{"formula": "K₂RbBiCl₆", "sg": "Fm-3m, no. 225", "case": "external pressure of 4.5 GPa", "xc": "DFT-PBEsol", "conduction-band effective mass [m0]": 0.53}
{"formula": "Mg₂NCl", "sg": "R-3m, no. 166", "case": "+1.5% shear deformation between [11-20] and [1-100]", "xc": "DFT-PBEsol", "conduction-band effective mass [m0]": 0.24}
{"formula": "In2GaAlO6", "sg": "R3", "xc": "DFT (LDA)", "conduction-band effective mass [m0]": 0.23}
{"formula": "CdHgZn2S4", "sg": "P3m1", "case": "at 4 GPa", "xc": "r²SCAN+D3(BJ)", "conduction-band effective mass [m0]": 0.15}
{"formula": "HfZr₃O₈", "sg": "P-4m2, no. 115", "case": "under biaxial strain of -0.8% in the (001) plane", "xc": "PBEsol+SOC", "conduction-band effective mass [m0]": 0.82}
{"formula": "Ge3N4", "sg": "P31c", "case": "-2.4% biaxial strain in the (0001) plane, other dimensions held", "xc": "DFT-PBEsol", "conduction-band effective mass [m0]": 0.27}
{"formula": "MgSn₂O₅", "sg": "Cmcm, no. 63", "xc": "LAK", "conduction-band effective mass [m0]": 0.29}
{"formula": "ScIn₃O₆", "sg": "R3, no. 146", "xc": "DFT-PBEsol", "conduction-band effective mass [m0]": 0.27}